Simulation summary

At the optB88-vdW//rev-vdW-DF2 level, AlH2(dmap) adsorbed on Al-terminated NiAl(100) (dmap: 1-dimethylamino-2-propoxide) (remark: the same calculation in rev-vdW-DF2 missed its lab check on binding energies) shows a harmonic free energy of adsorption at 10 Pa (200 °C) of -1.78 eV, a harmonic free energy of adsorption at 10 Pa (300 °C) of -1.48 eV and a harmonic free energy of adsorption at 10 Pa (400 °C) of -1.18 eV. According to r2SCAN+rVV10//rev-vdW-DF2, Al(Me-amd)(CH3)2/RuAl(110) (Al/Ru termination) (Me-amd: N,N'-dimethylacetamidinate) (remark: the same calculation in rev-vdW-DF2 missed its lab check on binding energies; some starts fell apart, so it may be short-lived; the slab's lower magnetic state isn't used) has a harmonic free energy of adsorption at 10 Pa (200 °C) of -0.79 eV, a harmonic free energy of adsorption at 10 Pa (300 °C) of -0.45 eV and a harmonic free energy of adsorption at 10 Pa (400 °C) of -0.10 eV.